| Formula | System | Method | Remark | Result |
|---|---|---|---|---|
| amorphous InGaZnO$_{4}$ with a low mass density of 5.53 g cm⁻³ | H atom (neighbours Zn at 1.68 Å (which has 2 O), Ga at 1.73 Å (3 O); nearest O at 2.58 and 2.59 Å) at an O vacancy holding two H (charge +1; as two H on metals; the missing O was bonded to 1 Ga and 2 Zn; nearest metals Zn at 1.8 Å, Ga at 2.2 Å, Zn at 2.5 Å, Zn at 3.3 Å and Ga at 3.7 Å) | LAK on r2SCAN geometries | a learned potential made the glass; the structure isn't a minimum in HSE06; this form is never the stable one in HSE06 | spin-up minus spin-down s-electron count in the atomic PAW sphere 0.066 electrons |
| amorphous oxide with a metal composition of In:Ga:Zn = 1:3:2 | Ga atom (neighbours O at 1.82, 1.85 and 1.86 Å; nearest metal Ga at 3.04 Å; 1.83 Å from the defect) with the most spin in its sphere at an O vacancy holding one H (charge 0; as H on metal; the missing O was bonded to 1 Ga and 3 Zn; nearest metals Zn at 1.4 Å, Ga at 1.8 Å, Ga at 3.2 Å, Zn at 3.4 Å and Ga at 3.6 Å) | LAK on r2SCAN geometries | a learned potential made the glass; this form is never the stable one in HSE06 | spin-up minus spin-down s-electron count in the atomic PAW sphere 0.082 electrons; p spin population ρ$_{p}$ inside the atom's PAW sphere 0.097 electrons; d-projected spin population within the atomic PAW sphere 0.006 electrons |
| amorphous Ga-Zn mixed oxide with a molar Ga-to-Zn ratio of 5:1 | Ga atom (neighbours O at 1.85, 1.85, 1.86 and 1.87 Å; nearest metal Ga at 2.75 Å; 4.58 Å from the defect) at an O vacancy (charge +1; the missing O was bonded to 3 Ga; nearest metals Ga at 1.7 Å, Ga at 1.7 Å, Ga at 1.9 Å, Ga at 3.2 Å and Zn at 3.3 Å) | HSE06 on r2SCAN geometries | a learned potential made the glass; this form is never the stable one in HSE06 | spin-up minus spin-down s-electron count in the atomic PAW sphere 0.004 electrons; p spin population ρ$_{p}$ inside the atom's PAW sphere 0.003 electrons; d-projected spin population within the atomic PAW sphere 0.000 electrons |
| a-Ga$_{2}$O$_{3}$ | Ga atom (neighbours O at 1.83, 1.83, 1.88 and 1.90 Å; nearest metal Ga at 2.99 Å; 2.45 Å from the defect) at interstitial H (charge 0; as unbonded H; nearest metals Ga at 2.4 Å, Ga at 2.4 Å, Ga at 2.5 Å, Ga at 2.7 Å and Ga at 3.0 Å) | LAK on r2SCAN geometries | a learned potential made the glass; this form is never the stable one in HSE06 | spin-up minus spin-down s-electron count in the atomic PAW sphere -0.003 electrons; p spin population ρ$_{p}$ inside the atom's PAW sphere -0.005 electrons; d-projected spin population within the atomic PAW sphere 0.001 electrons |